Calculated properties

According to PBEsol, with the gap widened to HSE06's, Mg3O4Zn (Pm-3m, no. 221) (carriers: electrons) has an ε∞ (scissor-corrected to the HSE06 gap) of 3.3 and an ε_static (Eg widened to the HSE06 value) of 12.9.